Calculated properties

DD-r²SCAN gives Ge-site Au in rutile germanium(IV) oxide in P4₂/mnm (N↑ − N↓ equivalent to 0 μB at q = +1 and 1 μB at q = 0, higher-lying local minimum at q = 0) (remark: such values missed their lab check) an emission width at 0 K (hole capture at charge 0) of 0.65 eV.
rev-vdW-DF2 predicts that the reaction Ir(PF3)* → Ir* + PF3* on Si-terminated IrSi(011) (axes b < a < c) precovered with 10.2 P per nm² (A = 1.57 nm²) (remark: this method missed its lab check on clean surfaces' barriers; the surface itself rearranges; the layer rearranges into a higher form than its reference, and a lower one may exist; an adsorbed state may be short-lived) has a reverse activation barrier from the separately adsorbed products of 0.39 eV.
rev-vdW-DF2 predicts that a layer of atomic F on the Al-terminated NiAl(100) surface (4.5 F atoms/nm²) (remark: this method missed its lab check on pure metals; the clean slab may be magnetic; metastable, as a structure with another adatom moved lies lower) has a mean adsorption energy per F atom (F taken from gaseous HF minus ½ H2, negative if exothermic) of -2.09 eV.
transition-state theory with Eckart tunneling on PBE0-D3(BJ)//ωB97X-D3(BJ) predicts that the homogeneous gas-phase protolytic reaction between BF(CH₃)₂ and HF producing BF₂CH₃ and CH₄ (remark: the same calculation in ωB97M-V missed its lab check on rates) has a log10 of the rate constant in cm³ molecule⁻¹ s⁻¹ (100 °C, high-pressure limit) of -24.5, a log10 of the rate constant in cm³ molecule⁻¹ s⁻¹ (200 °C, high-pressure limit) of -22.1, a log10 of the rate constant in cm³ molecule⁻¹ s⁻¹ (300 °C, high-pressure limit) of -20.5 and a log10 of the rate constant in cm³ molecule⁻¹ s⁻¹ (400 °C, high-pressure limit) of -19.3.
binary-encounter-Bethe (BEB) theory on G0W0 levels//ωB97X-D3(BJ) gives gaseous c-C4H2F4 (name: 3,3,4,4-tetrafluorocyclobutene) (remark: not checked against measurements) an electron energy at the peak of the ionization cross section of 104 eV.
optB88-vdW on rev-vdW-DF2 geometries predicts that an ordered monolayer of the thiol C12H23F3S (R-SH → RS* + ½ H2, R = 12,12,12-trifluorododecyl) on adsorbate-free Ta(110) surface (4.35 molecules/nm², 1 per cell) (remark: not checked against measurements) has a reaction energy per molecule (from the uncoated surface and the gas, negative if favourable) of -4.09 eV.
r²SCAN predicts that C on P's site next to S on P's site in zinc-blende InP in F-43m (charge 0) (remark: such values missed their lab check, which had only other elements; one k-point can split like atoms by about 0.3 eV) has an initial-state In 3d binding-energy shift from the perfect crystal (one atom 1.4 Å from the defect's centre) of 0.14 eV, an initial-state In 3d binding-energy shift from the perfect crystal (mean over 2 atoms 3.0 Å from the defect's centre) of -0.24 eV, an initial-state In 3d binding-energy shift from the perfect crystal (mean over 2 atoms 3.4 Å from the defect's centre) of 0.39 eV, an initial-state P 2p binding-energy shift from the perfect crystal (mean over 4 atoms 3.5 Å from the defect's centre) of 0.00 eV, an initial-state In 3d binding-energy shift from the perfect crystal (one atom 4.1 Å from the defect's centre) of -0.24 eV and an initial-state In 3d binding-energy shift from the perfect crystal (one atom 4.5 Å from the defect's centre) of 0.47 eV.
PBE0-D3(BJ)/SMD//B3LYP-D4 predicts that Si-H bond breaking of SiH₂(CH₃)-H, modeling H-rich SiC or SiCO, by OH⁻ in aqueous medium (3 additional explicit waters, etchant concentration 1 mol/L, associative mechanism, alternative to the lowest-energy path located) (remark: this method missed its lab check) has a Gibbs energy barrier at 25 °C (largest rise from the reactants or any minimum reached first) of 79.4 kJ/mol.